Computed values

- elemental silicon, pair made of zinc at a substitutional site and interstitial hydrogen, charge state -1: r²SCAN (remark: such values missed their lab check; one k-point can split like atoms by about 0.3 eV; the frozen core may make Si's shifts 10 to 20% too large) initial-state Si 2p BE shift vs. pristine bulk (one atom, 2.3 Å from defect center) -0.20 eV, initial-state Si 2p BE shift vs. pristine bulk (one atom, 2.4 Å from defect center) -0.92 eV, initial-state Si 2p core-level binding-energy shift relative to the perfect crystal, averaged over 2 atoms 2.7 Å from the defect center -0.97 eV, initial-state Si 2p core-level binding-energy shift relative to the perfect crystal, averaged over 2 atoms 3.6 Å from the defect center -0.25 eV, silicon 2p initial-state chemical shift in binding energy, referenced to the perfect lattice and averaged over the 2 atoms in the lower-valued of 2 distinct sets lying 3.7 Å from the centre of the defect -0.35 eV, Si 2p BE(defective) − BE(pristine), initial state only, single atom, higher-valued of 2 kinds of site at 3.7 Å from the defect centre -0.13 eV